{"formula": "O interstitial in amorphous In-Zn-O (In:Zn = 1:1)", "case": "peroxide when q = 0, with d(O–In) = 2.16, 2.16 Å for one O, d(O–Zn) = 2.01 Å and d(O–In) = 2.23 Å for the other", "xc": "HSE06 (relaxed in HSE06)", "remark": "a learned potential made the glass; not checked against measurements, and a related check on crystals missed; one site in one model", "correlation energy U including structural relaxation [eV]": -1.11}
{"formula": "a-InGaZnO4 model prepared by cooling at 270 K/ps", "case": "In atom (bonded to 4 O and 1 H; to 5 O without the defect; 2.23 Å from the defect) at an O vacancy holding one H (charge +1; as H on metal; the missing O was bonded to 2 In, 1 Ga and 1 Zn; nearest metals Ga at 1.8 Å, In at 2.2 Å, In at 2.3 Å, Zn at 2.4 Å and In at 3.6 Å)", "xc": "r2SCAN meta-GGA", "remark": "not checked against measurements; a learned potential made the glass; without the cell's charged background, about 0.2 eV higher per unit of positive charge; with the core hole its sign may differ", "initial-state In 1s core-level binding energy shift relative to the In average in the defect-free film [eV]": 0.51, "initial-state ΔBE(In 1s) vs. the same atom without the defect [eV]": 0.55}
{"formula": "otherwise hydrogen-terminated Si(001) 2x1 surface", "case": "reaction Ge2H6(g) → Ge2H5* + H* (dissociative adsorption) at neighbouring atoms of two dimers in one row (bare Si and bare Si), surface cell area 2.36 nm²", "xc": "r2SCAN+rVV10", "remark": "this method missed its lab check on barriers; the saddle may be that of another motion", "barrier height referenced to the adsorbed state [eV]": 0.07, "transition state energy with respect to the isolated reactants [eV]": -0.35, "reverse activation barrier E_a(rev) [eV]": 2.38, "ΔE‡_overall, largest rise from any state to a subsequent one [eV]": 0.07}
{"formula": "tetragonal YCoGa5", "sg": "P4/mmm, no. 123", "case": "r2SCAN-optimized geometry", "xc": "r2SCAN + SOC + Boltzmann transport with a constant mean free path", "remark": "not checked against measurements", "three-axis-averaged transverse orbital Δρ/ρ(0) at Bℓ = 100 T nm (ℓ the mean free path) [%]": 1.4, "three-axis-averaged transverse orbital Δρ/ρ(0) at Bℓ = 1000 T nm (ℓ the mean free path) [%]": 41, "longitudinal orbital magnetoresistance Δρ/ρ at Bℓ = 100 T nm, averaged over three axes [%]": 0.40, "longitudinal orbital magnetoresistance Δρ/ρ at Bℓ = 1000 T nm, averaged over three axes [%]": 9.4}
{"formula": "free-standing HfO2 slab (parent phase: tetragonal P42/nmc, orientation: (100), cation layers: 8)", "case": "planes indexed using lattice constants 3.6, 3.6, 5.2 Å, after adsorption of 2 H2O on each face of the 37 Å² cell", "xc": "r2SCAN+rVV10", "remark": "not checked against measurements", "percent change in the distance between cation planes 1 and 2 with respect to the bulk (counting inward from each surface and averaging the two) [%]": -16.9, "percent change in the distance between cation planes 2 and 3 with respect to the bulk (counting inward from each surface and averaging the two) [%]": 11.9, "percent change in the distance between cation planes 3 and 4 with respect to the bulk (counting inward from each surface and averaging the two) [%]": -6.3, "percent change in the distance between cation planes 4 and 5 with respect to the bulk (counting inward from each surface and averaging the two) [%]": 5.7}
{"formula": "amorphous Ta2O5 film surface with an areal OH density of 4.7/nm²", "case": "tetrakis(dimethylamido)hafnium adsorbed on a full inhibitor layer of acetic acid (bound by AcOH + OH* → C2H3O2* + H2O; 3.9 per nm²), less one molecule per cell,, lateral cell area 1.27 nm², under 10 Pa of gas", "xc": "transition-state theory on rev-vdW-DF2//r2SCAN+rVV10", "remark": "not checked against measurements; one patch of a glass that a learned potential made; the slab has a lower form; with estimated vibrations", "log10(equilibrium coverage) of the molecularly adsorbed species at 250 °C, as a fraction of sites and with reactions neglected": -10.4}
{"formula": "gas-phase reaction MoBr3 → MoBr2 + Br", "xc": "CCSD(T)//PBE0-D3(BJ)", "remark": "not checked against measurements", "ΔH_rxn at 298 K [kJ/mol]": 319.7}
{"formula": "amorphous SiO2 with 4.1 OH per nm²", "case": "reaction O-H* + Ru(tmm)(CO)3 → O-Ru(CO)3(tmm·H)* (Ru(tmm)(CO)3 = tricarbonyl(trimethylenemethane)ruthenium) at a full inhibitor layer of CF3COOH (bound by CF3COOH + OH* → C2O2F3* + H2O; 3.4 per nm²), less one molecule per cell,, 1.45 nm² cell, gas at 10 Pa", "xc": "transition-state theory on ωB97M-V//r2SCAN+rVV10", "remark": "not checked against measurements; from a constrained structure, not a true saddle; one patch of a glass that a learned potential made; the slab has a lower form; with estimated vibrations", "activation energy of the reaction from the adsorbed state, from the local Arrhenius slope at 250 °C [eV]": 1.29, "log10 k_fwd (k_fwd in s⁻¹, adsorbed reactant) at 250 °C": -0.5, "log k_b (base 10, backward reaction, s⁻¹) at 250 °C": 2.9, "log10 of the gross forward rate per site in s⁻¹ at 250 °C, not corrected for the reverse reaction": -8.5}
{"formula": "wurtzite GaN", "sg": "P63mc", "case": "F on N's site, net spin 0 μB at charge +2 and 1 μB at charge +1", "xc": "DD-r2SCAN", "remark": "one charge is never the lowest (negative U); from an extrapolated curve; such values missed their lab check", "reorganisation energy λ for q = +1, starting at the q = +2 equilibrium geometry [eV]": 1.02}
{"formula": "monoclinic HfZrO4 (hafnium zirconate)", "sg": "Pc, no. 7", "case": "Ge_Hf, polar orthorhombic phase, Hf and Zr in alternate (001) planes, charge -1, spin 1/2, about C1 symmetry, nucleus: Ge with 3 O at 1.85 to 1.93 Å, part of the defect and with the most spin", "xc": "r2SCAN on HSE06 geometries", "remark": "this charge is never the stable one; the sign means little, as η is near 1", "⁷³Ge NQCC (eQV_zz/h) [MHz]": -28.2}
{"formula": "the transition state in the aqueous cleavage of the Ga-O bond of [Ga(OH)3-OSi(OH)3]⁻ (a cluster model of a silicate of Ga) by OH⁻", "case": "3 further explicit waters, etchant at 1 mol/L, hydrolysis; at this point: Ga-O breaks", "xc": "ωB97M-V/SMD//B3LYP-D4", "remark": "continuum solvation is poor at so high a charge", "Ga-O WBO (bond to leaving group)": 0.16, "IAO-derived charge of the gallium center [e]": 1.29, "IAO atomic charge on the departing O atom [e]": -1.08}
{"formula": "alpha-tungsten monoboride", "case": "r2SCAN-optimized geometry", "xc": "GGA-PBEsol", "(ρ₀λ)_a, constant mean free path [×10⁻¹⁶ Ω m²]": 9.26, "product of bulk resistivity and electron mean free path for current along c, with constant mean free path [×10⁻¹⁶ Ω m²]": 14.0, "constant-mean-free-path ρλ (harmonic mean over the three principal axes) [×10⁻¹⁶ Ω m²]": 10.4}
{"formula": "pristine (100) surface of TiN", "case": "reaction MoO2Cl2 → MoO2Cl* + Cl* at a full inhibitor layer of benzotriazole (bound by benzotriazole → C6H4N3* + ½ H2; 5.0 per nm²), 1.78 nm² surface unit cell", "xc": "rev-vdW-DF2//r2SCAN+rVV10", "remark": "not checked against measurements; its electronic state is in doubt", "TS energy relative to separated reactants [eV]": 2.59, "surface reaction barrier starting from the adsorbed state [eV]": 3.00, "inhibitor-induced shift in transition-state energy (inhibited minus uninhibited surface, each at its best site) [eV]": 5.84}
{"formula": "bixbyite In2O3", "sg": "Ia-3", "case": "interstitial H next to interstitial O, charge -1, C3 symmetry, atom: the defect's H, with 1 O as neighbours", "xc": "r2SCAN meta-GGA", "d(H···O) to the closest acceptor that O–H points towards [Å]": 2.35, "O···O distance to the nearest acceptor that the O–H bond points toward [Å]": 2.94, "O–H···O bond angle for the closest acceptor that O–H points towards [°]": 120}
{"formula": "rutile titanium(IV) oxide", "sg": "P4_2/mnm, no. 136", "case": "H_i, charge 0, spin 1/2, about C1 symmetry, nucleus: Ti with 6 O at 1.91 to 2.00 Å, 3.5 Å from the atom with the most spin", "xc": "HSE06 hybrid DFT", "remark": "not checked against measurements; the sign means little, as η is near 1", "⁴⁷Ti quadrupolar coupling constant [MHz]": -13.0, "η_Q": 0.96}
{"formula": "amorphous In-Ga-Zn oxide (In:Ga:Zn = 2:2:1)", "case": "In atom (bonded to 6 O at 2.06 to 2.36 Å), defect-free, quenched sample 7", "xc": "LAK on r2SCAN geometries", "remark": "such values missed their lab check, which had only other elements; a learned potential made the glass; the sign means little, as η is near 1", "¹¹⁵In quadrupolar coupling constant C_Q [MHz]": -281}
{"formula": "Al(CH3)2Cl + SiHCl3 → Al(SiCl3)(CH3)2 + HCl (silylation, gas phase)", "xc": "PW6B95-D3(BJ)//ωB97X-D3(BJ)", "remark": "not checked against measurements", "heat of reaction ΔH at 298 K [kJ/mol]": 154.5}
{"formula": "monoclinic ZrO2", "sg": "P21/c", "case": "interstitial Au, in the lowest form on its migration path", "xc": "HSE06 hybrid DFT", "remark": "a rival form or path lies close; not checked against measurements", "Ω_rel for q = +3 with E_F at the valence-band maximum [Å3]": 14.8, "relaxation volume in charge state +3 with the Fermi level at the conduction band minimum [Å3]": 13.1}
{"formula": "splitting of a free PF4 molecule into neutral PF3 and F fragments", "xc": "r2SCAN-D4//ωB97X-D3(BJ)", "remark": "not checked against measurements", "ΔE_diss(0 K) [eV]": 2.72}
{"formula": "BuOH adsorbed on Mo(110), with half a layer of O in threefold hollows (2×1)", "case": "0.89 intact molecules per nm²", "xc": "r2SCAN+rVV10", "deformation energy of the substrate [eV]": 0.10, "adsorbate preparation energy [eV]": 0.08, "adsorbate-surface interaction energy E_int at the adsorbed geometry [eV]": -1.44, "non-local van der Waals contribution to the adsorption energy [eV]": -0.47}
{"formula": "formation of Al(CH3CH(CH2)CH3)F* and F* from Al(CH3CH(CH2)CH3)F2* on the Al3Ta(110) surface terminated by aluminum", "xc": "rev-vdW-DF2", "remark": "this method puts whole depositions too far uphill", "surface reaction energy ΔE, each adsorbate in its own cell [eV]": 0.73}
{"formula": "pair of neutral Ti and Kr atoms in vacuum", "case": "lowest potential curve found, separated-atom asymptote set to zero", "xc": "scalar-relativistic PBE0", "remark": "not checked against measurements", "interaction energy at a separation of 2 Å [eV]": 3.024, "interaction energy at a separation of 2.2 Å [eV]": 1.413, "interaction energy at a separation of 2.4 Å [eV]": 0.665, "interaction energy at a separation of 2.6 Å [eV]": 0.339, "interaction energy at a separation of 2.8 Å [eV]": 0.201, "interaction energy at a separation of 3 Å [eV]": 0.141}
{"formula": "the aqueous cleavage of the Si-O bond of Si(OSiH3)(OH)2-OSiH3 (a cluster model of SiO2) by H2O2 (keeping its O-O bond)", "case": "3 further explicit waters, etchant at 1 mol/L, associative path", "xc": "ωB97M-V/SMD//B3LYP-D4", "remark": "this method missed its lab check", "electronic energy of the exit-channel complex relative to the separated-reactant asymptote [kJ/mol]": -15.3}
{"formula": "product complex of the gas-phase ligand exchange Ir(acac)(CO)2 + AlH(CH3)2 → IrH(CO)2 + Al(acac)(CH3)2", "case": "singlet; acac: acetylacetonate", "xc": "PBE0-D3(BJ)//ωB97X-D3(BJ)", "remark": "not checked against measurements", "relative enthalpy at 298 K (vs. separated reactants) [kJ/mol]": -191.9}
{"formula": "elementary step Al(CH3)2* + RuCl4* → Al(CH3)2Cl* + RuCl3* on Al-terminated RuAl(100)", "xc": "r2SCAN+rVV10//rev-vdW-DF2", "remark": "this method puts whole depositions too far uphill; a bond is so stretched that an adsorbate may be little more than its pieces", "surface reaction energy ΔE, each adsorbate in its own cell [eV]": -0.66}
{"formula": "4H-carborundum", "case": "(Vac_C–F_C) defect complex, lowest-energy configuration for each charge state", "xc": "HSE06 hybrid DFT", "remark": "not checked against measurements", "Ω_rel for q = -1 with E_F at the valence-band maximum [Å3]": 3.6, "relaxation volume in charge state -1 with the Fermi level at the conduction band minimum [Å3]": 3.2, "strain derivative of the defect formation energy, dE_f/dε, for biaxial tension in the (001) plane, q = -1, E_F at the VBM [meV/%]": -60, "rate of change of the formation energy with uniaxial-stress tensile strain along [100], q = -1, Fermi energy at the valence band edge, lowest value over orientations [meV/%]": -102, "strain coefficient of the formation energy (tension positive) for uniaxial loading along [100] with free lateral relaxation, most positive over orientations, charge -1, Fermi level at E_V [meV/%]": 26}
{"formula": "Sr-doped m-Hf0.5Zr0.5O2 (P21/c), 9.38 cat% Sr, with 4.69% compensating O vacancies", "case": "relaxed lattice parameters and positions (zero stress), one Zr15Hf14Sr3O61 SQS, no configurational averaging", "xc": "r2SCAN+rVV10", "direction-averaged clamped-strain static permittivity": 19.8, "ε_min^S (static, smallest principal value)": 17.0, "median principal value of the static relative permittivity tensor, constant strain": 20.6, "highest principal static k value at fixed strain": 21.9}
{"formula": "wurtzite Al0.75Sc0.25N with Zn on 8.33% of the cation sites and Hf on 8.33% of the cation sites", "case": "stress-free, one quasi-random Al28Sc12Hf4Zn4N48 cell", "xc": "r2SCAN+rVV10", "remark": "not checked against measurements", "a-axis length [Å]": 3.283, "unit-cell dimension along the c axis [Å]": 5.015}
{"formula": "otherwise hydrogen-terminated Si(001) 2x1 surface", "case": "reaction I* + H* → HI(g) (recombinative desorption) at neighbouring atoms of two dimers in one row (Ge-I and Ge-H), surface cell area 2.36 nm²", "xc": "RPBE//r2SCAN+rVV10", "remark": "not checked against measurements", "ΔE to the non-interacting products (reaction energy) [eV]": 2.14}
{"formula": "gaseous SnCl3I", "case": "name: trichloroiodotin", "xc": "ωB97M-V//ωB97X-D3(BJ)", "remark": "not checked against measurements", "vertical ionization energy [eV]": 10.37, "adiabatic IE [eV]": 9.84, "AEA [eV]": 2.61}
{"formula": "ScGe", "sg": "Cmcm", "xc": "RPBE", "remark": "not checked against measurements", "ballistic conductance per unit area across the (111) plane [×10¹⁵ S/m²]": 0.550, "ballistic conductance per area, mean over all planes [×10¹⁵ S/m²]": 0.463}
{"formula": "CoSi2(111) (bare, Si-Co-Si termination)", "case": "F atom (bonded to C; F-C 1.34 Å; one of 2 alike) of intact adsorbed hexafluorobutadiene, surface coverage 0.91 nm⁻²", "xc": "r2SCAN ΔSCF on r2SCAN+rVV10 geometries", "remark": "its lab check passed, but had no case like this; at best metastable, as a reacted form is lower", "F 1s binding energy (referenced to the Fermi level, calibrated to one measured line) [eV]": 686.42}